Q: What does GGA-PBEsol give for the (001) face of barium gallium selenide Ba<sub>2</sub>GaSe (space group Cmcm) (9.1 Å film)?
A: The work function Φ is 2.22 eV.